We ran HSE06 on W2Ta3Ni (P4/mmm, no. 123) and found that its formation enthalpy is 0.14 eV/atom.
We ran PBEsol on Zr5Ta (P-62m) and found that its formation enthalpy is 0.09 eV/atom.
When CdCrRh4Ga2 (P4/mmm, no. 123) is calculated with HSE06, the formation enthalpy is -0.62 eV/atom.
When MgCd4Zn3S8 (P3m1, no. 156) is calculated with MS-B86bl (remark: doubtful: it includes the strain energy of another functional's geometry), the formation enthalpy is -0.70 eV/atom.
We ran r2SCAN on SrCaB4C4 (P4/nbm, no. 125) and found that its formation enthalpy is -0.45 eV/atom.
We ran PBEsol on FeAu3Cu (C2/c, no. 15) and found that its formation enthalpy is 0.08 eV/atom.
When Zr2NbB4 (Immm, no. 71) is calculated with PET-MAD-S 1.6 (machine-learned potential), the formation enthalpy is -0.85 eV/atom.
We ran TM on LaFe3O4 (Pm-3n, no. 223) and found that its formation enthalpy is -1.61 eV/atom.